DFT results

With revTPSS, we obtain for the Mo_Cr defect in WCr4Ga (space group F-43m, No. 216) (substitution level 1/16) (remark: doubtful: it includes the strain energy of another functional's geometry) an energy of substitution of 0.71 eV.